Calculated properties

Compound & Symmetry & Case & Method & Remark & Result \\
\hline
Al3Nb & I4/mmm & Al vacancy, site of multiplicity 4 and symmetry -4m2, D022 structure & r2SCAN + dilute-defect thermodynamics with r2SCAN vibrations & this method missed its lab check on diffusion in compounds & log10 of the equilibrium concentration per lattice site at 400 °C (stoichiometric crystal) -18.4; log10 of the equilibrium concentration per lattice site at 400 °C (0.2 at.% excess Al) -22.0; log10 of the equilibrium concentration per lattice site at 400 °C (0.2 at.% excess Nb) -15.7 \\
RuSi & Pm-3m & interstitial Si, Si-Si dumbbell on Si's site, oriented about ⟨02-1⟩ & RPBE + dilute-defect thermodynamics with r2SCAN vibrations & not checked against measurements & log10 of the equilibrium concentration per lattice site at 400 °C (stoichiometric crystal) -40.0; log10 of the equilibrium concentration per lattice site at 400 °C (0.2 at.% excess Ru) -41.9; log10 of the equilibrium concentration per lattice site at 400 °C (0.2 at.% excess Si) -38.1 \\
Ni5Al3 & Cmmm & Al vacancy, site of multiplicity 4 and symmetry m2m, with the a axis shorter than b & r2SCAN + dilute-defect thermodynamics with r2SCAN vibrations & this method missed its lab check on diffusion in compounds & log10 of the equilibrium concentration per lattice site at 400 °C (stoichiometric crystal) -14.6; log10 of the equilibrium concentration per lattice site at 400 °C (0.2 at.% excess Al) -15.3; log10 of the equilibrium concentration per lattice site at 400 °C (0.2 at.% excess Ni) -13.8 \\
orthorhombic LuSi & Cmcm & $\mathrm{Si_{Lu}}$ & RPBE + dilute-defect thermodynamics with r2SCAN vibrations & not checked against measurements & log10 of the equilibrium concentration per lattice site at 400 °C (stoichiometric crystal) -16.5; log10 of the equilibrium concentration per lattice site at 400 °C (0.2 at.% excess Lu) -38.1; log10 of the equilibrium concentration per lattice site at 400 °C (0.2 at.% excess Si) -2.7 \\
cubic RuAl & Pm-3m & $\mathrm{Al_{Ru}}$ & r2SCAN + dilute-defect thermodynamics with r2SCAN vibrations & not checked against measurements; uses lower magnetic states in which it wasn't relaxed & log10 of the equilibrium concentration per lattice site at 400 °C (stoichiometric crystal) -6.7; log10 of the equilibrium concentration per lattice site at 400 °C (0.2 at.% excess Al) -2.7; log10 of the equilibrium concentration per lattice site at 400 °C (0.2 at.% excess Ru) -10.6 \\
YSi & Cmcm & Si on Y's site, lowest such form found & r2SCAN + dilute-defect thermodynamics with r2SCAN vibrations & not checked against measurements; uses lower magnetic states in which it wasn't relaxed & log10 of the equilibrium concentration per lattice site at 400 °C (stoichiometric crystal) -18.8; log10 of the equilibrium concentration per lattice site at 400 °C (0.2 at.% excess Si) -2.9; log10 of the equilibrium concentration per lattice site at 400 °C (0.2 at.% excess Y) -43.9 \\
hexagonal Ru & P6$_3$/mmc & $\mathrm{V_{Ru}}$ & r2SCAN + dilute-defect thermodynamics with r2SCAN vibrations & this method missed its lab check on diffusion in compounds, but not in pure metals & log10 of the equilibrium concentration per lattice site at 400 °C -20.3 \\
W5Si3 & I4/mcm & W on Si's site paired with interstitial Si, lowest such form found & r2SCAN + dilute-defect thermodynamics with r2SCAN vibrations & not checked against measurements & log10 of the equilibrium concentration per lattice site at 400 °C (stoichiometric crystal) -36.7; log10 of the equilibrium concentration per lattice site at 400 °C (0.2 at.% excess Si) -39.0; log10 of the equilibrium concentration per lattice site at 400 °C (0.2 at.% excess W) -35.8 \\
monoclinic AuAl & P2$_1$/m & Al_Au antisite paired with an Au interstitial, lowest such form found, cell with β = 92° & r2SCAN + dilute-defect thermodynamics with r2SCAN vibrations & not checked against measurements & log10 of the equilibrium concentration per lattice site at 400 °C (stoichiometric crystal) -13.3; log10 of the equilibrium concentration per lattice site at 400 °C (0.2 at.% excess Al) -11.5; log10 of the equilibrium concentration per lattice site at 400 °C (0.2 at.% excess Au) -15.7 \\
trigonal Cu$_2$Al$_3$ & P-3m1 & $\mathrm{V_{Cu}}$ & PBEsol + dilute-defect thermodynamics with r2SCAN vibrations & the same calculation in r2SCAN missed its lab check on diffusion in compounds & log10 of the equilibrium concentration per lattice site at 400 °C (stoichiometric crystal) -1.8; log10 of the equilibrium concentration per lattice site at 400 °C (0.2 at.% excess Al) -1.7; log10 of the equilibrium concentration per lattice site at 400 °C (0.2 at.% excess Cu) -1.8 \\
tetragonal Os$_2$Al$_3$ & I4/mmm & $\mathrm{Al_{Os}}$ & RPBE + dilute-defect thermodynamics with r2SCAN vibrations & not checked against measurements; uses lower magnetic states in which it wasn't relaxed & log10 of the equilibrium concentration per lattice site at 400 °C (stoichiometric crystal) -10.5; log10 of the equilibrium concentration per lattice site at 400 °C (0.2 at.% excess Al) -2.7; log10 of the equilibrium concentration per lattice site at 400 °C (0.2 at.% excess Os) -18.3 \\
cubic NiAl & Pm-3m & Al_Ni antisite paired with an Ni interstitial, lowest such form found & PBEsol + dilute-defect thermodynamics with r2SCAN vibrations & not checked against measurements & log10 of the equilibrium concentration per lattice site at 400 °C (stoichiometric crystal) -34.9; log10 of the equilibrium concentration per lattice site at 400 °C (0.2 at.% excess Al) -31.9; log10 of the equilibrium concentration per lattice site at 400 °C (0.2 at.% excess Ni) -36.3 \\
Mo5Si3 & I4/mcm & Mo on Si's site paired with interstitial Si, lowest such form found & PBEsol + dilute-defect thermodynamics with r2SCAN vibrations & not checked against measurements & log10 of the equilibrium concentration per lattice site at 400 °C (stoichiometric crystal) -37.3; log10 of the equilibrium concentration per lattice site at 400 °C (0.2 at.% excess Mo) -35.0; log10 of the equilibrium concentration per lattice site at 400 °C (0.2 at.% excess Si) -39.7 \\
rhombohedral CaSi$_2$ & R-3m & $\mathrm{Si_{i}}$, in an open site, not as a dumbbell, lowest such form found & RPBE + dilute-defect thermodynamics with r2SCAN vibrations & not checked against measurements & log10 of the equilibrium concentration per lattice site at 400 °C (stoichiometric crystal) -13.7; log10 of the equilibrium concentration per lattice site at 400 °C (0.2 at.% excess Ca) -16.8; log10 of the equilibrium concentration per lattice site at 400 °C (0.2 at.% excess Si) -12.1 \\
orthorhombic RhSi & Pnma & $\mathrm{Si_{Rh}}$ & RPBE + dilute-defect thermodynamics with r2SCAN vibrations & not checked against measurements & log10 of the equilibrium concentration per lattice site at 400 °C (stoichiometric crystal) -18.2; log10 of the equilibrium concentration per lattice site at 400 °C (0.2 at.% excess Rh) -36.1; log10 of the equilibrium concentration per lattice site at 400 °C (0.2 at.% excess Si) -2.7 \\
cubic OsSi & Pm-3m & $\mathrm{Os_{i}}$, Os-Os dumbbell on Os's site, oriented about ⟨01-1⟩ & RPBE + dilute-defect thermodynamics with r2SCAN vibrations & not checked against measurements; uses lower magnetic states in which it wasn't relaxed & log10 of the equilibrium concentration per lattice site at 400 °C (stoichiometric crystal) -53.1; log10 of the equilibrium concentration per lattice site at 400 °C (0.2 at.% excess Os) -48.5; log10 of the equilibrium concentration per lattice site at 400 °C (0.2 at.% excess Si) -57.8 \\